Calculated properties

formula  system  theory  remark  result
H adsorbed on clean Ru(10-10), coverage 6.5 nm⁻²  in-plane supercell area: 0.92 nm2  r2SCAN+rVV10  its electronic state is in doubt; r2SCAN+rVV10's magnetism here may be an artefact  mean net atomic charge (Bader) of added H with 2 Ru neighbours -0.26 e; r(H-Ru), average bond length for added H atoms bonded to 2 Ru 1.802 Å
GaAs(110) slab with 4.4 HBr per nm² adsorbed on its originally bare surface  in-plane supercell area: 1.35 nm2  r2SCAN+rVV10  -  mean net atomic charge (Bader) of added Br with 1 Ga neighbours -0.52 e; r(Br-Ga), average bond length for added Br atoms bonded to 1 Ga 2.317 Å